First-principles data

1. 4H-SiC (P63mc), B on C's site next to P on C's site, 4H polytype, charge 0, on the C site with 4 Si at 1.89 Å and the C site with 4 Si at 1.88 to 1.90 Å: r²SCAN (remark: such values missed their lab check; the frozen core may make Si's shifts 10 to 20% too large) initial-state Si 2p core-level binding energy shift relative to the pristine crystal for an atom 1.3 Å from the defect center -0.65 eV, Si 2p binding-energy shift from the defect-free crystal in the initial-state approximation (average of 2 atoms 2.5 Å from the defect center) -0.68 eV, Si 2p binding-energy shift from the defect-free crystal in the initial-state approximation (average of 2 atoms 2.6 Å from the defect center) 0.08 eV, initial-state Si 2p core-level binding energy shift relative to the pristine crystal for an atom 3.3 Å from the defect center -0.73 eV, initial-state Si 2p core-level binding energy shift relative to the pristine crystal for an atom 3.5 Å from the defect center 0.07 eV, initial-state Si 2p core-level binding energy shift relative to the pristine crystal for an atom 4.5 Å from the defect center -0.07 eV